Task: estimate the r2SCAN result for Ag on Ta's site in Ta (space group Im-3m) (remark: not checked against measurements).
Answer: heat of solution of Ag from bulk silver 0.75 eV

Task: estimate the r2SCAN+rVV10 result for one He atom in amorphous SiO2 (densified) (lowest-energy interstitial site of one cell, centre 3.02 Å from the nearest pristine host atom, shortest contact with the host He···O 3.03 Å) (remark: not checked against measurements; the glass is a bond-switching model).
Answer: solution energy E_sol (gas-phase reference, negative = bound) -0.05 eV and zero-point energy correction to the solution energy 0.02 eV

Q: What does optB86b-vdW on r2SCAN geometries give for silver at the copper position (Ag_Cu) in copper dialuminide (space group I4/mcm, no. 140) (rich conditions defined by equilibrium with the elemental solids or by vacancy formation energies falling to zero, other intermetallic or compound phases disregarded) (remark: not checked against measurements)?
A: The heat of solution of bulk silver at the Cu-rich limit is 0.75 eV and the heat of solution of bulk silver at the Al-rich limit is 0.27 eV.

Q: What does DD-PBE0 on r2SCAN geometries give for a single interstitial Cu atom in a-La2Hf2O7 (total cell charge 0, mean over cells of the lowest-energy site) (remark: not checked against measurements; a learned potential made the glass; charge or spin leaves the guest in some cells)?
A: The solution energy relative to a free copper atom is -0.74 eV.

Q: What does optB86b-vdW on r2SCAN geometries give for copper at the titanium position (Cu_Ti) in titanium nitride (space group Fm-3m, no. 225) (remark: not checked against measurements)?
A: The E_sol(Cu), μ_Cu = E_bulk(Cu), μ_Ti = E_bulk(Ti) is 4.77 eV.

Q: What does PBEsol on rescaled r2SCAN geometries give for a nitrogen interstitial (N_i) in platinum (space group Fm-3m, no. 225) (lowest-energy site, N coordinated by 4 Pt, N from NH3 with H2 released) (remark: the same calculation in r2SCAN missed its lab check on heats of solution; run without spin, though r2SCAN would give the crystal moments)?
A: The E_sol (no ZPE) is 3.23 eV and the E_sol incl. r2SCAN ZPE is 2.84 eV.

Task: estimate the RPBE on rescaled r2SCAN geometries result for B at a vacancy trap on the Al sublattice of cobalt aluminide (space group Pm-3m, no. 221) (B adjacent to 8 Co and 6 Al, including the cost of creating the vacancy, B2H6 as B source with H2 as by-product, elemental reservoir for the removed Al) (remark: not checked against measurements; run without spin, though r2SCAN would give the crystal moments).
Answer: E_sol (no ZPE) 2.17 eV and E_sol incl. r2SCAN ZPE 1.78 eV

Q: What does r2SCAN give for a single interstitial Mo atom in a-Cu50Ta50 (inserted into the largest voids, then relaxed, average over sites) (remark: not checked against measurements; a learned potential made the glass)?
A: The formation energy with μ_Mo = E(bulk Mo) is 1.08 eV and the E_sol at the TS of the minimum-barrier hop (vs. bulk Mo) is 2.05 eV.

Task: estimate the rev-vdW-DF2 on r2SCAN+rVV10 geometries result for one HCl molecule in hydrogenated a-C containing 36 atom % H (C96H54 supercell) (min.-energy site, 1 cell, d(center–nearest atom) = 2.36 Å in pristine glass, min. contact d(H···H) = 2.07 Å) (remark: not checked against measurements; the glass is a bond-switching model; for the intact gas, which may also react with the glass).
Answer: solution energy E_sol (gas-phase reference, negative = bound) 0.24 eV

Task: estimate the PBEsol on r2SCAN geometries result for manganese at the aluminum position (Mn_Al) in ruthenium aluminide (space group Pm-3m, no. 221) (remark: not checked against measurements).
Answer: E_sol(Mn), μ_Mn = E_bulk(Mn), μ_Al = E_bulk(Al) 1.10 eV

Q: What does PBEsol on rescaled r2SCAN geometries give for interstitial He in TiSi2 (space group Fddd) (most stable site, He taken from He gas) (remark: not checked against measurements)?
A: The E_sol (no ZPE) is 3.81 eV and the E_sol incl. r2SCAN ZPE is 3.92 eV.

Task: estimate the r2SCAN+rVV10 result for one NO molecule in glassy phosphosilicate network of composition Si32P4O74 with 0.125 P atoms per Si (lowest-energy interstitial site of one cell, centre 2.73 Å from the nearest pristine host atom, shortest contact with the host N···O 2.63 Å) (remark: not checked against measurements; the glass is a bond-switching model; the search can miss sites where the gas takes an electron or reacts).
Answer: solution energy E_sol (gas-phase reference, negative = bound) -0.36 eV and zero-point energy correction to the solution energy 0.04 eV

Q: What does r2SCAN give for palladium at the nickel position (Pd_Ni) in nickel monosilicide (space group Pnma, no. 62) (rich conditions defined by equilibrium with the elemental solids or by vacancy formation energies falling to zero, other intermetallic or compound phases disregarded) (remark: not checked against measurements)?
A: The heat of solution of bulk palladium at the Ni-rich limit is 0.23 eV and the heat of solution of bulk palladium at the Si-rich limit is -0.71 eV.

Q: What does RPBE on r2SCAN geometries give for substitutional lithium (Li_Rh) in rhodium (space group Fm-3m, no. 225) (remark: not checked against measurements)?
A: The heat of solution of Li from bulk lithium is -0.17 eV.

Q: What does RPBE on r2SCAN geometries give for cobalt at the molybdenum position (Co_Mo) in dimolybdenum carbide (space group Pbcn, no. 60) (rich conditions defined by equilibrium with the elemental solids or by vacancy formation energies falling to zero, other intermetallic or compound phases disregarded) (remark: not checked against measurements)?
A: The heat of solution of bulk cobalt at the Mo-rich limit is 1.09 eV and the heat of solution of bulk cobalt at the C-rich limit is 0.82 eV.

Task: estimate the RPBE on r2SCAN geometries result for molybdenum at the niobium position (Mo_Nb) in diniobium nitride (space group P-31m, no. 162) (rich conditions defined by equilibrium with the elemental solids or by vacancy formation energies falling to zero, other intermetallic or compound phases disregarded) (remark: not checked against measurements).
Answer: heat of solution of bulk molybdenum at the Nb-rich limit 0.99 eV and heat of solution of bulk molybdenum at the N-rich limit -0.23 eV

Q: What does r2SCAN give for a single interstitial K atom in a-Zn2SiO4 (charge +1, Fermi level at the gap centre, ⟨lowest-energy site⟩ averaged over the simulation cells) (remark: not checked against measurements; a learned potential made the glass)?
A: The formation energy with μ_K = E(bulk K) is -2.54 eV and the solution energy relative to a free potassium atom is -3.39 eV.

Task: estimate the r2SCAN result for nickel at the nitrogen position (Ni_N) in zirconium nitride (space group Fm-3m, no. 225) (rich conditions defined by equilibrium with the elemental solids or by vacancy formation energies falling to zero, other intermetallic or compound phases disregarded) (remark: not checked against measurements).
Answer: heat of solution of bulk nickel at the Zr-rich limit 1.37 eV and heat of solution of bulk nickel at the N-rich limit 3.58 eV

Task: estimate the PBEsol on r2SCAN geometries result for a tungsten interstitial (W_i) in zirconium diboride (space group P6/mmm, no. 191) (remark: not checked against measurements; may not be converged with the cell's size; it pushes an atom of B off its site).
Answer: heat of solution of W from bulk tungsten 12.79 eV

Q: What does DD-PBE0 on r2SCAN geometries give for a single interstitial K atom in a-TiO2 (charge +1, Fermi level at the gap centre, ⟨lowest-energy site⟩ averaged over the simulation cells) (remark: not checked against measurements; a learned potential made the glass)?
A: The solution energy relative to a free potassium atom is -3.90 eV.

Q: What does DD-PBE0 on r2SCAN geometries give for a single interstitial Al atom in a-CaMgSi2O6 (total cell charge 0, mean over cells of the lowest-energy site) (remark: not checked against measurements; a learned potential made the glass; charge or spin leaves the guest in some cells)?
A: The solution energy relative to a free aluminum atom is -2.56 eV.

Q: What does rev-vdW-DF2 on r2SCAN+rVV10 geometries give for one CH4 molecule in a-Si4O5N2 (lowest-energy interstitial site of one cell, centre 3.24 Å from the nearest pristine host atom, shortest contact with the host H···O 2.46 Å) (remark: not checked against measurements; a learned potential made the glass)?
A: The solution energy E_sol (gas-phase reference, negative = bound) is -0.26 eV.

Task: estimate the PBEsol on rescaled r2SCAN geometries result for O at a vacancy trap on the Al sublattice of nickel monoaluminide (space group Pm-3m, no. 221) (O coordinated by 4 Al and 1 Ni, one Ni displaced from its site onto the Al sublattice, vacancy formation energy included, O from H2O with H2 as by-product, removed Al referenced to elemental Al) (remark: not checked against measurements).
Answer: E_sol (no ZPE) 2.73 eV and E_sol incl. r2SCAN ZPE 2.50 eV

Task: estimate the PBEsol on r2SCAN geometries result for Mo on Al's site in Al3Sc (space group Pm-3m) (remark: not checked against measurements).
Answer: E_sol(Mo), μ_Mo = E_bulk(Mo), μ_Al = E_bulk(Al) 0.92 eV

Task: estimate the HSE06 on r2SCAN geometries result for an extra Cu atom in amorphous SiO2 of low density (charge +2, Fermi level at mid-gap, mean over cells' lowest sites) (remark: not checked against measurements; the glass is a bond-switching model).
Answer: solution energy relative to a free copper atom 1.31 eV

Task: estimate the PBEsol on r2SCAN geometries result for Al_i in a-SiCN:H ([H] = 21 at.%) (charge +3, Fermi level at the gap centre, ⟨lowest-energy site⟩ averaged over the simulation cells) (remark: not checked against measurements; the glass is a bond-switching model; the guest binds to a flaw of the glass in some cells).
Answer: formation energy with μ_Al = E(bulk Al) 1.46 eV and solution energy relative to a free aluminum atom -2.35 eV

Task: estimate the DD-PBE0 on r2SCAN geometries result for an extra Mo atom in amorphous AlN (charge +3, Fermi level at mid-gap, mean over cells' lowest sites) (remark: not checked against measurements; a learned potential made the glass).
Answer: solution energy relative to a free molybdenum atom -1.77 eV

Q: What does r2SCAN+rVV10 give for one Ne atom in amorphous Si36N22C28H54 (SiCN:H, [H] = 39 at.%) (lowest-energy interstitial site of one cell, centre 2.33 Å from the nearest pristine host atom, shortest contact with the host Ne···H 2.34 Å) (remark: not checked against measurements; the glass is a bond-switching model)?
A: The solution energy E_sol (gas-phase reference, negative = bound) is -0.13 eV and the zero-point energy correction to the solution energy is 0.01 eV.

Task: estimate the PBEsol on r2SCAN geometries result for a single interstitial Ir atom in a-TiSi (inserted into the largest voids, then relaxed, average over sites) (remark: not checked against measurements; a learned potential made the glass).
Answer: formation energy with μ_Ir = E(bulk Ir) -1.29 eV

Q: What does RPBE on r2SCAN geometries give for a copper interstitial (Cu_i) in TiAlN2 (space group I41/amd, no. 141) (alloy with ordered site occupancies) (remark: not checked against measurements)?
A: The heat of solution of Cu from bulk copper is 7.39 eV.

Task: estimate the HSE06 on r2SCAN geometries result for a single interstitial Zn atom in a-Si3N4 (charge +2, Fermi level at the gap centre, ⟨lowest-energy site⟩ averaged over the simulation cells) (remark: not checked against measurements; a learned potential made the glass; the guest binds to a flaw of the glass in some cells).
Answer: solution energy relative to a free zinc atom -0.03 eV

Task: estimate the r2SCAN+rVV10 result for one Ne atom in a-HfSiO4 (lowest-energy interstitial site of one cell, centre 2.7 Å from the nearest pristine host atom, shortest contact with the host Ne···O 2.73 Å) (remark: not checked against measurements; a learned potential made the glass).
Answer: solution energy E_sol (gas-phase reference, negative = bound) -0.14 eV and zero-point energy correction to the solution energy 0.02 eV